| Formula | Symmetry | System | Functional | Remark | Result |
|---|---|---|---|---|---|
| ZnInGaO4 (indium gallium zinc oxide) | R3m | phosphorus substitutional on oxygen, Wyckoff 3a site, 3-fold coordinated by Ga, mean neighbour distance 1.91 Å | r2SCAN with HSE06 band edges | a further charge may be stable; this method missed its lab check | most positive stable charge 7 e |
| Dy2O3 (dysprosia) | Ia-3 | chromium substitutional on dysprosium, Wyckoff 8a site, 6-fold coordinated by O, mean neighbour distance 2.28 Å | HSE06 hybrid DFT | this method missed its lab check | most positive stable charge 2 e; lowest stable charge state -1 e |
| alpha-aluminium fluoride | - | oxygen substitutional on fluorine | HSE06 hybrid DFT | a charge may not be stable; the carriers may be the host's own; not checked against measurements | most positive stable charge 2 e |
| ordered Mg0.25Zn0.75Se | P-43m | silicon substitutional on selenium, ordered phase of the alloy | HSE06 hybrid DFT | a further charge may be stable | most positive stable charge 4 e |